DFT results

Crystal & Space group & Functional & Modulus of rigidity [GPa] & Modulus of elasticity [GPa] \\
\hline
Ba3Ga2Ge4 & P-62m & r²SCAN & 36 & 86 \\
Ca3InO & Pm-3m & r²SCAN & 30 & 76 \\
AgMg2GaSe4 & I-42m & r2SCAN+rVV10 & 17 & 46 \\
LuMgFeO4 & R3m & r2SCAN+U & 70 & 183 \\
LiNi3 & Pm-3m & r²SCAN & 61 & 160 \\
HfNb7Mo4 & P-3m1 & GGA-PBEsol & 45 & 126 \\
Ni2Al & Fm-3m & GGA-PBEsol & 23 & 65 \\
AlSiAsO5 & P-1 & r²SCAN & 44.1 & 109 \\
Ti4GeB4N & P-6m2 & r²SCAN & 163 & 392 \\
Zr6BeB11 & P-62m & r²SCAN & 231 & 520 \\
Ca2Lu3N4 & R-3m & GGA-PBEsol & 36 & 94 \\
AcAlO3 & Pm-3m & r²SCAN & 136 & 334 \\